First-principles data

C54 TiSi2 (0 0 1) surface, film thickness 6.4 Å; PBEsol; density of electronic states g(E) within roughly 0.2 eV on either side of the Fermi level 0.909 states/eV per atom
V2AlC MAX phase (10-10) surface, film thickness 10.1 Å; PBE; density of electronic states g(E) within roughly 0.2 eV on either side of the Fermi level 0.813 states/eV per atom
Mn3Sn (0001) surface (P63/mmc), film thickness 6.5 Å; r2SCAN; density of electronic states g(E) within roughly 0.2 eV on either side of the Fermi level 0.834 states/eV per atom; spin polarisation near the Fermi level -40.55 %; maximum local spin moment 3.819 μB
AgCu (P4/nmm); rev-vdW-DF2; density of electronic states g(E) within roughly 0.2 eV on either side of the Fermi level 0.281 states/eV per atom; Fermi velocity averaged over the Fermi surface 10.89 10⁵ m/s